{"formula": "LaYCu2O4 (lanthanum yttrium copper oxide)", "sg": "P-3m1, no. 164", "xc": "r²SCAN", "volume [Å³ per atom]": 17}